Within derived from DFT (r2SCAN), H₁₁N₃₀ReSi₁₈ in P1 is found to have a band gap of the r2SCAN run from which G0W0 starts of 1.89 eV.

Ga₂O₇Si₂ in C2/m was studied in r²SCAN, where its electronic permittivity by r2SCAN equals 3.22.

Within r2SCAN+U+rVV10, PbMnZrO5 in R-3 is found to have a density of 7.37 g/cm³ and an energy above competing phases of 60 meV/atom.

A (112)-oriented surface of Al₄SiW₂ in P2/m was studied in r²SCAN, where its work function equals 4.48 eV.

Cu₃FS in P-62c was studied in r2SCAN+rVV10, where its volume equals 14.1 Å³ per atom.

Within r²SCAN, AlBaIr in P4/nmm is found to have a volume of 28.3 Å³ per atom.

RhS₄V in P2₁/c was studied in r2SCAN+rVV10, where its largest atomic moment equals 1.70 μB, its magnetisation equals 0.23 T, its size of the spin polarisation at Fermi level equals 99 % and its lead of parallel spins over the best other order equals 4 meV per magnetic atom.

Within HSE06, NO₃P₂ScTh₃ in P3m1 is found to have a calculated band gap of 1.30 eV.

AlSnAsO4 in Pnnm (no spin) was studied in r2SCAN+rVV10, where its volume equals 13.0 Å³ per atom.

Within r²SCAN, Sr2La3Cr2Ti2N10 in I4/mmm (remark: the magnetic order is undecided) is found to have a magnetic moment of 0.00 μB per atom.

Within r²SCAN, Y3B2 in Pmmm is found to have a density of 4.63 g/cm³, an energy above competing phases of 48 meV/atom, a cohesive energy of 5.28 eV/atom and a states at Fermi level of 0.64 per eV per atom.

As₃Cd₅InSb₂ in Cc was studied in r²SCAN, where its electronic permittivity by r2SCAN equals 19.99.